| compound | space group | case | method | result |
|---|---|---|---|---|
| C2 Si1 Ti1 | R3m, No. 160 | -1% uniaxial strain parallel to [0001] | SOGGA | E_strained − E_unstrained 1.209 meV/atom; σ_uniaxial (tensile > 0) -3.275 GPa |
| RbKCaSnO4 | P2/m | +3% biaxial strain in the (001) plane, other dimensions held | PET-OMat-S (machine-learned potential) | E_strained − E_unstrained 16.60 meV/atom; average in-plane stress (tensile positive) 5.203 GPa |
| Al1 As1 B2 P2 | Imm2, No. 44 | +0.5% (100) biaxial strain | r²SCAN | E_strained − E_unstrained 0.689 meV/atom; average in-plane stress (tensile positive) 1.553 GPa |
| Ag2 Ge1 Hg1 S1 Se3 | Cm, No. 8 | +0.5% (001) biaxial strain | PET-OMAD-S (machine-learned potential) | E_strained − E_unstrained 0.180 meV/atom; average in-plane stress (tensile positive) 0.224 GPa |